Computed values

amorphous Si3N4 with 4.3 NH2 and 4.3 NH per nm², reaction NH2* + Hacac → acac* + NH3 (Hacac = acetylacetone (enol)), 1.16 nm² cell, gas at 10 Pa by transition-state theory on optB88-vdW//r2SCAN+rVV10 (remark: r2SCAN+rVV10 missed its lab check on sticking probabilities; a higher saddle may lie on the way; an upper limit; its edge-sharing tetrahedra may be unusually reactive; one patch of a glass that a learned potential made; the slab has a lower form) -> Arrhenius activation energy referenced to the adsorbed state at 250 °C 0.85 eV, log10 k_fwd (k_fwd in s⁻¹, adsorbed reactant) at 250 °C 3.4, log10 of the reaction probability per surface collision at 250 °C -6.9
model SiOCH: methylated a-SiO2, 2.8 Si-CH3 nm⁻², 1.4 OH nm⁻², reaction O-H* + Ru(C6H6)(chd) → O-Ru(C6H6)(chd·H)* (Ru(C6H6)(chd) = (benzene)(1,3-cyclohexadiene)ruthenium), 1.45 nm² cell, gas at 10 Pa by transition-state theory on HSE06-D3(BJ)//r2SCAN+rVV10 (remark: r2SCAN+rVV10 missed its lab check on sticking probabilities; a lower path may exist; one patch of a glass that a learned potential made; the slab may have a lower form) -> Arrhenius activation energy referenced to the adsorbed state at 250 °C 1.08 eV, log10 k_fwd (k_fwd in s⁻¹, adsorbed reactant) at 250 °C 1.3, log10 k_r (reverse reaction, k_r in s⁻¹) at 250 °C 5.0, log10 of the site-normalised forward rate (s⁻¹) at 250 °C, reverse step neglected -5.1
amorphous Al2O3 with 7.2 OH/nm², reaction [C2H3O2]* + MoOCl4 → Cl* + [C2H3O2]MoOCl3* at a full inhibitor layer of acetic acid (bound by AcOH + OH* → C2H3O2* + H2O; 5.4 per nm²), 1.11 nm² cell, gas at 10 Pa by transition-state theory on r2SCAN+rVV10 (remark: not checked against measurements; an unconfirmed saddle; one patch of a glass that a learned potential made; other bonds change too; the reference layer relaxed to a lower form; the slab has a lower form; with estimated vibrations) -> Arrhenius activation energy referenced to the adsorbed state at 400 °C 2.16 eV, log10 of the prefactor of the reaction from the adsorbed state in s⁻¹ at 400 °C 13.2, log10 k_fwd (k_fwd in s⁻¹, adsorbed reactant) at 400 °C -3.0, log10 k_r (reverse reaction, k_r in s⁻¹) at 400 °C 7.4, log10 of the site-normalised forward rate (s⁻¹) at 400 °C, reverse step neglected -9.1
bare W(110) slab, reaction HfCl4 → HfCl3* + Cl* at a full inhibitor layer of C6H6 (bound by C6H6 → C6H5* + ½ H2; 2.7 per nm²), less one molecule per cell,, 1.48 nm² cell, gas at 10 Pa by transition-state theory on optB88-vdW//r2SCAN+rVV10 (remark: not checked against measurements; from a constrained structure, not a true saddle; with estimated vibrations) -> Arrhenius activation energy referenced to the adsorbed state at 250 °C 0.13 eV, log10 k_fwd (k_fwd in s⁻¹, adsorbed reactant) at 250 °C 11.9, log10 k_r (reverse reaction, k_r in s⁻¹) at 250 °C 12.1, log10 of the site-normalised forward rate (s⁻¹) at 250 °C, reverse step neglected 4.1
bare Ru(0001) slab, reaction HfCp(NMe2)3 → C11H22HfN3* + H* (by C-H scission; HfCp(NMe2)3 = (cyclopentadienyl)tris(dimethylamido)hafnium) at a full inhibitor layer of N,N-dimethylaniline (bound by PhNMe2 → C8H10N* + ½ H2; 1.9 per nm²), 1.57 nm² cell, gas at 10 Pa by transition-state theory on optB88-vdW//r2SCAN+rVV10 (remark: not checked against measurements; with estimated vibrations) -> Arrhenius activation energy referenced to the adsorbed state at 250 °C 1.29 eV, log10 k_fwd (k_fwd in s⁻¹, adsorbed reactant) at 250 °C -4.0, log10 of the reaction probability per surface collision at 250 °C -15.1